Calculated properties

| crystal | symmetry | system | theory | result |
|---|---|---|---|---|
| Sc4Ta2N7 | I4/mmm, tetragonal | (001)-oriented surface | r²SCAN+rVV10 | E_surf 1.4 J/m² |
| Ba3ZnO | Cmcm, orthorhombic | - | r²SCAN | incompressibility 26 GPa |
| La2MnTaO6 | P21/c, monoclinic | (100)-oriented surface | r²SCAN | ionisation energy 3.5 eV |
| SrAgAsO4 | Cmcm, orthorhombic | - | an optimally tuned hybrid (PBE-based, with a spin-orbit correction) | computed difference between the minimum direct gap and the fundamental gap with the optimally tuned hybrid functional 0.97 eV |
| Ca4IrSn12 | Im-3m, cubic | - | r²SCAN | formation energy per atom -0.3 eV/atom |
| Zr2Tl | P63/mmc, hexagonal | - | r²SCAN | cell volume per atom 23 Å³/atom |
| AgSbSe | Pnma, orthorhombic | - | r²SCAN+rVV10 | equilibrium crystal shape (ECS) elongation 1.15; degree of flatness of the equilibrium particle shape 1.05; percentage of total facet area from the dominant form in the equilibrium morphology 26 %; weighted surface energy of the Wulff shape 0.42 J/m²; 5 nm particle formation energy 0.007 eV/atom; equilibrium morphology sphericity 0.94 |
| YGaS3 | Ama2 | - | r²SCAN | electronic contribution to the dielectric constant from r2SCAN 5.03 |
| Ba7Ca8SnO16 | Pmc21, orthorhombic | - | r²SCAN0 | cell volume per atom 17 Å³/atom |
| KAcMnWO6 | Pc, monoclinic | - | HSE | computed bandgap energy 3.3 eV |
| GeSiS4 | I-4, tetragonal | - | HSE | net magnetic moment μ 0.0 μ_B/atom |
| tungsten sulfoselenide | P-3m1, trigonal | - | r²SCAN+rVV10 | formation energy per atom -0.8 eV/atom |
| LiPtZn2 | Fm-3m, cubic | - | r²SCAN+rVV10 | formation energy per atom -0.6 eV/atom |
| lithium triniobate | P-421m, tetragonal | - | r²SCAN | theoretical density 4.98 g/cm^3; ΔE vs. competing phases 25 meV atom⁻¹; cohesive energy per atom 6.45 eV/atom |
| ScNiP | Pnma, orthorhombic | - | r²SCAN | cell volume per atom 14 Å³/atom |
| Zr3Cu3Zn14 | Im-3, cubic | - | r²SCAN | cell volume per atom 15 Å³/atom |